Calculated properties

| Compound | Symmetry | System | Method | Remark | Result |
|---|---|---|---|---|---|
| wurtzite AlN | P63mc | Ti on Al's site next to interstitial H, charge +1, spin 1/2, about Cs symmetry, nucleus: Ti with 4 N at 1.94 to 2.14 Å, part of the defect and with the most spin | HSE06 | transition-metal guests' couplings missed their lab check; this charge is never the stable one; much of the isotropic part may be the PAW potential's error; the orbital term is left out, and may be large | isotropic hyperfine parameter a for ⁴⁷Ti 41.5 MHz |
| rutile TiO2 | P42/mnm | Ru on Ti's site, charge 0, spin 1, about D2h symmetry, nucleus: Ti with 6 O at 1.91 to 1.99 Å, 2.93 Å from the atom with the most spin, mean of 2 alike | r²SCAN on HSE06 geometries | hardly checked against measurements for such a metal; in a test radical the isotropic part was over 25% off the all-electron value | isotropic hyperfine parameter a for ⁴⁷Ti 0.33 MHz; A_dip(⁴⁷Ti) (A∥ = A_iso + 2A_dip) -0.18 MHz |